* Zr2Au (space group I4/mmm): r2SCAN, harmonic r2SCAN wavenumber of the highest optical mode at Γ excluding the non-analytical term 215 cm⁻¹, frequency of the leading phonon instability in r²SCAN (negative, 0 if no mode is unstable) -21 cm⁻¹, r2SCAN frequency of the lowest optical mode at Γ (negative values denote imaginary frequencies) 86 cm⁻¹, upper limit of the r2SCAN phonon spectrum 219 cm⁻¹, lowest cell-doubling phonon frequency (r2SCAN, negative if imaginary) -21 cm⁻¹
* Sr3Nb2O7 (space group I4/mmm): r2SCAN, harmonic r2SCAN wavenumber of the highest optical mode at Γ excluding the non-analytical term 621 cm⁻¹, frequency of the leading phonon instability in r²SCAN (negative, 0 if no mode is unstable) -58 cm⁻¹, r2SCAN frequency of the lowest optical mode at Γ (negative values denote imaginary frequencies) 77 cm⁻¹, upper limit of the r2SCAN phonon spectrum 749 cm⁻¹, lowest cell-doubling phonon frequency (r2SCAN, negative if imaginary) -58 cm⁻¹